DFT results

InGaZnO4 (space group R3m) with 6.25% Tl substitution on the Zn sublattice (7.7×10²⁰ cm⁻³) (Ga/Zn layer-separated ordering, supercell with neutral dopants, fixed undoped r2SCAN lattice, Wyckoff site symmetry 3m) was studied in r2SCAN (remark: not checked against measurements), where its mean nearest-neighbor distance of Tl equals 2.168 Å, its shortest nearest-neighbor distance of Tl equals 2.131 Å, its longest nearest-neighbor distance of Tl equals 2.181 Å, its displacement of Tl from the lattice site equals 0.03 Å and its mean nearest-neighbor distance of the replaced atom in the undoped host equals 1.987 Å. InGaZnO4 (space group R3m) with 6.25% Tl substitution on the Ga sublattice (7.7×10²⁰ cm⁻³) (Ga/Zn layer-separated ordering, supercell with neutral dopants, fixed undoped r2SCAN lattice, Wyckoff site symmetry 3m) was studied in r2SCAN (remark: not checked against measurements), where its mean nearest-neighbor distance of Tl equals 2.149 Å, its shortest nearest-neighbor distance of Tl equals 2.127 Å, its longest nearest-neighbor distance of Tl equals 2.156 Å, its displacement of Tl from the lattice site equals 0.04 Å and its mean nearest-neighbor distance of the replaced atom in the undoped host equals 1.932 Å.